Q: What does r2SCAN+rVV10 give for Ba3SnO (#74)?
A: The worst-axis ρ0λ is 982 ×10⁻¹⁶ Ω m².

Task: estimate the DFT (r2SCAN) result for HfTi4Al (#65).
Answer: mean Bader atomic volume of hafnium 21.6 Å³, mean Bader atomic volume of titanium 15.5 Å³ and mean Bader atomic volume of aluminum 22.0 Å³

Q: What does r2SCAN+rVV10 give for C10H10Na2O8S2 (P21/c)?
A: The incompressibility is 12 GPa.

Task: estimate the DFT (r2SCAN) result for KSn2(PO4)3 (R-3).
Answer: principal EFG component Vzz at the P site 0.63 ×10²¹ V/m² and EFG asymmetry parameter η at the P site 0.87